BaGeO3 (space group P212121), gap: G0W0 by the Bethe-Salpeter equation (on r2SCAN's bands, from G0W0's gap) → theoretical lowest dipole-allowed excitonic transition energy (using the G_0W_0 gap) 5.98 eV
GeO₂ (germanium dioxide) (space group I4/mcm), gap: G0W0 by the Bethe-Salpeter equation (on r2SCAN's bands, from G0W0's gap) → theoretical lowest dipole-allowed excitonic transition energy (using the G_0W_0 gap) 5.24 eV
LiPHF₅ (space group P-1), gap: G0W0 by the Bethe-Salpeter equation (on r2SCAN's bands, from G0W0's gap) → theoretical lowest dipole-allowed excitonic transition energy (using the G_0W_0 gap) 10.33 eV
Ga₄BaO₇ (space group C2/c), gap: G0W0 by the Bethe-Salpeter equation (on r2SCAN's bands, from G0W0's gap) → theoretical lowest dipole-allowed excitonic transition energy (using the G_0W_0 gap) 4.58 eV
RbH₂PO₄ (rubidium dihydrogen phosphate) (space group P1), gap: G0W0 by the Bethe-Salpeter equation (on r2SCAN's bands, from G0W0's gap) → theoretical lowest dipole-allowed excitonic transition energy (using the G_0W_0 gap) 8.11 eV
gamma-sodium tetrafluoroberyllate, gap: G0W0 by the Bethe-Salpeter equation (on r2SCAN's bands, from G0W0's gap) → theoretical lowest dipole-allowed excitonic transition energy (using the G_0W_0 gap) 10.61 eV
ZnS2O4 (space group C2/c), gap: G0W0 by the Bethe-Salpeter equation (on r2SCAN's bands, from G0W0's gap) → theoretical lowest dipole-allowed excitonic transition energy (using the G_0W_0 gap) 3.16 eV
fergusonite lutetium niobate, gap: G0W0 by the Bethe-Salpeter equation (on r2SCAN's bands, from G0W0's gap) → theoretical lowest dipole-allowed excitonic transition energy (using the G_0W_0 gap) 5.21 eV